First-principles data

[LDA] 1T-TiS2 (space group P-3m1), Sn substituting for Ti, 1 in 9 (remark: doubtful: it includes the strain energy of another functional's geometry): substitutional energy = 3.99 eV
[PBEsol] NbW2Mo3 (space group Cmmm), (010) surface, 19.0 Å film: calculated band-gap energy = 0.00 eV
[r²SCAN] tetragonal HfNi4Si2 (space group P42/mnm, tetragonal), neutral Ni vacancy (VNi), supercell of 28 atoms: mean outward relaxation of the nearest neighbours around the defect = -0.037 Å, maximum host-atom displacement = 0.081 Å
[EAM (force field)] CoNiCu6Al4 (space group C2/m): bulk modulus K = 83 GPa
[MACE-MPA-0 (machine-learned potential)] V6Pd3NiAg2 (space group C2/m): transverse elastic wave velocity in the polycrystal = 2.666 km s⁻¹, Debye temperature ΘD from the average sound velocity = 367.1 K
[HSE03] monoclinic HfTi4NbN6 (space group Pm, monoclinic): density of states within about 0.4 eV of the Fermi energy = 0.327 states/eV per atom
[r²SCAN] orthorhombic Ta5Co (space group Cmmm, orthorhombic): volume per atom = 16.7 Å3/atom
[HSE06] M-yttrium niobate, Bi-on-Nb substitution (BiNb), substituted fraction x = 1/4 (remark: doubtful: it includes the strain energy of another functional's geometry): substitutional energy = 7.92 eV
[WC] tetragonal Rb3AuI2(1 0 0) surface (space group I4/mmm, tetragonal), 10.2 Å thick film: ionization potential (IP) = 4.66 eV
[r²SCAN] CaAgCu2Ni2 (space group Imm2): density of states within about 0.4 eV of the Fermi energy = 0.723 states/eV per atom, Voigt–Reuss–Hill shear modulus = 51.46 GPa, E_Hill = 134.5 GPa, alloy formation enthalpy from the F-43m parent compounds CaAgCu4 and CaAgNi4 = -6.273 meV atom⁻¹, Poisson's ratio (Voigt–Reuss–Hill average) = 0.306, polycrystalline longitudinal sound velocity = 4.929 km s⁻¹
[r²SCAN] IrRh2Ni2Al5 (space group P4/mmm), (110) surface, 8.3 Å film: surface energy γ = 1.86 J m⁻²
[r²SCAN] orthorhombic CeNiAlSi3 (space group Cmcm, orthorhombic) (remark: doubtful: the average over energy may be far from the value at the Fermi level itself, and can even change the other way): density of states within about 0.4 eV of the Fermi energy = 0.697 states/eV per atom
[N12] trigonal Ni6AuAg3InSn (space group P3m1, trigonal): density of states within about 0.4 eV of the Fermi energy = 0.946 states/eV per atom, alloy formation enthalpy from the P3m1 parent compounds Ni6AuAg3In2 and Ni6AuAg3Sn2 = -2.863 meV atom⁻¹
[r²SCAN+D3(BJ)-ATM] rhombohedral Fr2HCl (space group R-3m, rhombohedral), neutral Cl vacancy (VCl), supercell of 28 atoms: total spin magnetic moment of the cell = 1 μB, max. atomic spin moment ms = 0.019 μB
[MACE-MPA-0 (machine-learned potential)] orthorhombic Ge5Si2C (space group Cmm2, orthorhombic), neutral Cu interstitial (Cu_i), pure-element reservoirs, 32-atom supercell: energy of formation = 0.52 eV
[HSE06] tetragonal Zr5Ni4Al (space group P4/m, tetragonal): density of states within about 0.4 eV of the Fermi energy = 0.500 states/eV per atom
[HSE06] trigonal CaBi2O6(11-20) surface (space group P-31m, trigonal), 5.5 Å thick film: EA = 5.90 eV
[HISS] trigonal CaSn2Te3 (space group P-3m1, trigonal): calculated band-gap energy = 1.08 eV
[HSE06] orthorhombic ZrMoSi(0 0 1) surface (space group Pnma, orthorhombic), 8.2 Å thick film: calculated band-gap energy = 0.00 eV
[r²SCAN] orthorhombic BaY3Ru(0 0 1) surface (space group Pmma, orthorhombic), 19.9 Å thick film: calculated band-gap energy = 0.00 eV
[r²SCAN] orthorhombic Co4PtNi3 (space group Pmma, orthorhombic), neutral Co vacancy (VCo) (site 2 of 2), supercell of 32 atoms: density of states within about 0.4 eV of the Fermi energy = 0.819 states/eV per atom, spin polarisation in the vicinity of the Fermi level = -66.77 %, total spin magnetic moment of the cell = 39.29 μB, max. atomic spin moment ms = 2.111 μB
[BEEF-vdW] chalcopyrite zinc silicon phosphide (space group I-42d, tetragonal), Ni-on-Zn substitution (NiZn), substituted fraction x = 1/8: substitutional energy = 0.98 eV
[r²SCAN+rVV10] cubic NbIrCo4 (space group F-43m, cubic), neutral N interstitial (N_i), supercell of 24 atoms: density of states within about 0.4 eV of the Fermi energy = 0.871 states/eV per atom, spin polarisation in the vicinity of the Fermi level = -51.04 %, total spin magnetic moment of the cell = 27.95 μB, max. atomic spin moment ms = 1.933 μB
[LDA] tetragonal AcSbOSe2 (space group P4/nmm, tetragonal), 2D slab, number of layers: 2: calculated band-gap energy = 0.00 eV
[RS-DDH] tetragonal germania (space group I-4, tetragonal), N-on-O substitution (NO) (site 2 of 2), substituted fraction x = 1/24: calculated largest gap near EF = 5.519 eV, calculated HOMO-LUMO gap = 5.519 eV, total spin magnetic moment of the cell = 1 μB, max. atomic spin moment ms = 0.700 μB; vs experiment: undoped GeO2 (rutile, P42/mnm): band gap 4.68 eV
[rVV10] hexagonal AsSeCl (space group P63mc, hexagonal), 2D slab, 1L (remark: doubtful): ionization potential (IP) = 7.12 eV
[SOGGA11] trigonal ordered MoS1.75Te0.25 (space group P3m1, trigonal), neutral Mo vacancy (VMo) (site 3 of 4), pure-element reservoirs, 36-atom supercell (remark: doubtful: it includes the strain energy of another functional's geometry): energy of formation = 6.75 eV
[rev-vdW-DF2] Sr2CaNAs (space group Imma), Bi substituting for As, 1 in 8: calculated largest gap near EF = 0.211 eV, calculated HOMO-LUMO gap = 0.211 eV
[r²SCAN] orthorhombic Sr2Zn2In5Ga (space group Amm2, orthorhombic): volume per atom = 24.9 Å3/atom
[rev-vdW-DF2] monoclinic Sn4Zn4Te7Se (space group Cm, monoclinic): volume per atom = 30.9 Å3/atom
[HSE06] trigonal Pt2Al3 (space group P-3m1, trigonal), Zn-on-Pt substitution (ZnPt), 3.57% Zn doping: density of states within about 0.4 eV of the Fermi energy = 0.143 states/eV per atom
[r²SCAN+D4+SOC] monoclinic CaBiO2Cl(0 1 0) surface (space group P21/m, monoclinic), 8.2 Å thick film: ionization potential (IP) = 6.10 eV